Calculated properties

r2SCAN+rVV10 predicts that a surface Hf atom (bonded to 5 O and F, and to F of the adsorbate; 3.3 Å below the adsorbate-free surface's top heavy atom) beside intact adsorbed SiF4 on amorphous HfO2 with a surface fluorine density of 6.7 nm⁻² (0.84 nm⁻² coverage) (remark: one small patch, and a learned potential made the glass; the surface is metastable, as it has a lower form; a bond of the surface opens) has a shortest Hf–O bond length of 1.97 angstrom, a largest bonded Hf–O distance of 2.38 angstrom, a Hf–F bond length of 2.16 angstrom and a distance from surface Hf to the bonded F atom of the adsorbate of 2.15 angstrom.